Computed values

Formula & Symmetry & Theory & Result \\
\hline
BaSrV2O7 & C2 & vdW-DF2 & direction-averaged hole mass mh (harmonic mean) 3.336 m₀; highest Γ-point phonon frequency of the simulation cell 849.9 1/cm \\
BeCdSSe & Pmc21 & WC & direction-averaged hole mass mh (harmonic mean) 0.413 m₀ \\